SnPb3SeSTe2 (space group Pm, no. 6), Pm order with 20% unlike pairs by SevenNet-0 (machine-learned potential) => energy relative to the Pm ordering with 40% unlike pairs -1.976 meV/atom